triclinic ZnPS₃ [P1̄], 2D sheet, 2 monolayers by TM -> CBM depth below vacuum 3.19 eV
WIr2Al [P4/mmm], (110) surface, 4.0 Å film by HSE06 -> work function 4.88 eV
PdNi2Al3 [P4/mmm], (101) surface, 13.8 Å film by PBEsol -> density of states within about 0.2 eV of the Fermi energy 0.461 states/eV per atom
rhombohedral HfBi₂SrO₆ [R3] by MACE-MPA-0 (machine-learned potential) -> ΔE_f -2.39 eV per atom
Ba2Ru2AsP [Imma] by HSE06 -> volume 28.0 Å³ per atom
Hf6IrSb2 [P31m], Pb substituting for Sb, 1 in 6 by r2SCAN -> density of states within about 0.4 eV of the Fermi energy 0.619 states/eV per atom
ZrCd3 [Pm-3m], (111) surface, 12.5 Å film by SevenNet-0 (machine-learned potential) -> surface energy per unit area 0.81 J/m^2
rhombohedral MoTaN [R3m], (112̄0) slab, 5.9 Å thick film by rev-vdW-DF2 -> density of states within about 0.2 eV of the Fermi energy 0.625 states/eV per atom
B11 AgTi, In_Ag center, site fraction 1/16 by HSE06 -> substitution energy -0.23 eV
monoclinic HfCs₂Cl₄Br₂ [C2/m], (100) slab, 6.4 Å thick film by HISS+SOC -> VBM depth below vacuum 7.22 eV
Ag₂FeLa₅, (010) surface slab, ~12 Å thick, indexed on the ordered crystal's axes, outermost La replaced by Ce by LDA -> work function 3.29 eV
Hf2ZrTaS8 [Cm], As substituting for S (site 6 of 8), 1 in 16 by HSE06+D3(BJ) -> substitution energy 2.01 eV
rhombohedral DyRbO₂ [R3̄m], (112̄0) slab, 3.5 Å thick film by PBEsol -> mean NN distance 2.259 Å, z_max − z_min of the slab's atomic positions 2.223 Å, smallest interatomic separation 2.082 Å
ScHfIr2 [P4/mmm], (110) surface, 6.6 Å film by r2SCAN -> density of states within about 0.2 eV of the Fermi energy 0.596 states/eV per atom
tetragonal Ni₂LaSi₂ [P4/nmm], (100) slab, 4.0 Å thick film by r2SCAN -> surface energy per unit area 1.46 J/m^2
monoclinic Zn₄SbPN₆ [Cm] by PBEsol -> effective mass of electrons 0.20 m0
orthorhombic Fe₃N₂ [Pnma], (001) slab, 22.0 Å thick film by MGGAC -> work function 4.60 eV
Hf2Au3Cu [P4mm], (110) surface, 9.8 Å film by HSE06 (remark: doubtful) -> density of states within about 0.2 eV of the Fermi energy 0.200 states/eV per atom
rhombohedral WNb₃ [R3̄m], V_Nb⁰ center, calculated in a cell of 32 atoms by HSE06 -> density of states within about 0.4 eV of the Fermi energy 0.865 states/eV per atom
Ga4Bi3Sb [P-43m] by r2SCAN -> ΔE_f -0.07 eV per atom
hexagonal CuUGe [P6̄m2], (112̄0) slab, 6.1 Å thick film by r2SCAN -> surface energy per unit area 1.48 J/m^2
Au2Cu2SnBi [I4mm], (100) surface, 8.4 Å film by r2SCAN+rVV10 (remark: doubtful) -> density of states within about 0.2 eV of the Fermi energy 0.372 states/eV per atom
tetragonal In₉LaCa₂ [P4/mmm], Hg_In center (site 4 of 4), site fraction 1/18 by HSE06 (remark: doubtful: it includes the strain energy of another functional's geometry) -> substitution energy 0.04 eV
orthorhombic Pt₃Fe₂ [Fdd2], (100) slab, 6.9 Å thick film by HSEsol -> net spin moment 1.59 μB per atom
tetragonal Al₅Cu₃Co [I4̄m2], (100) slab, 4.0 Å thick film by HSE06 -> density of states within about 0.2 eV of the Fermi energy 0.358 states/eV per atom, spin polarization near the Fermi level -15.52 %, largest on-site spin moment 1.298 μB
tetragonal Ga₃Mo [P4₂/mnm], Hᵢ⁰ center, Ga-rich environment, 32 atoms per supercell by OFR2 (remark: doubtful: it includes the strain energy of another functional's geometry) -> E_f 0.12 eV
L10 PtV, (101) slab, 11.0 Å thick film by HSE06 -> computed band gap 0.00 eV
plattnerite (PbO₂), (110) slab, 10.6 Å thick film by r2SCAN -> VBM depth below vacuum 7.46 eV
Al7As6Sb [R3m], neutral As vacancy (site 1 of 6), 42-atom cell by r2SCAN (remark: doubtful: the moment doesn't fit the electron count, so bands are partly filled on this k-mesh) -> net spin magnetisation per cell 0.875 μB, largest on-site spin moment 0.067 μB
rhombohedral Al [R3̄m], (0001) slab, 14.0 Å thick film by PET-OMat-S (machine-learned potential) -> surface energy per unit area 0.65 J/m^2 [experimental value: Al (Fm-3m): mean surface energy 1.08 J/m² (solid at melting point)]
tetragonal Sc₂Sb [P4/nmm] by SOGGA -> computed band gap 0.00 eV
LiVN2 [I-42d], Sn substituting for V, 1 in 10 by r2SCAN -> net spin magnetisation per cell 1 μB, largest on-site spin moment 0.075 μB